compound	system	theory	remark	¹¹⁵In nuclear quadrupole coupling constant (C_Q) [MHz]
amorphous form of InGaZnO4	In atom (bonded to 5 O; 2.55 Å from the defect) at interstitial H (charge +1; as a hydroxyl; nearest metals Ga at 2.3 Å, Zn at 2.5 Å, Zn at 2.5 Å, In at 2.6 Å and Zn at 2.7 Å)	HSE06 on r²SCAN geometries	such values missed their lab check, which had only other elements; a learned potential made the glass	197